First-principles data

- wurtzite AlN, Cl_N, charge -1, spin 1/2, about Cs symmetry, nucleus: Al with 3 N at 1.89 to 1.99 Å and 1 Cl at 2.31 Å, with the most spin: HSE06 (remark: the isotropic part lacks core polarization) isotropic component of the aluminum-27 hyperfine interaction 69.6 MHz, ²⁷Al anisotropic hyperfine constant b (A∥ = a + 2b) 11.2 MHz
- corundum (Al₂O₃), (C_Al–Oᵢ) defect complex, charge 0, spin 1/2, about C1 symmetry, nucleus: Al with 6 O at 1.82 to 2.05 Å, 1.82 Å from the atom with the most spin: r²SCAN on HSE06 geometries (remark: this charge is never the stable one; the isotropic part lacks core polarization) isotropic component of the aluminum-27 hyperfine interaction -15.4 MHz, ²⁷Al anisotropic hyperfine constant b (A∥ = a + 2b) 0.81 MHz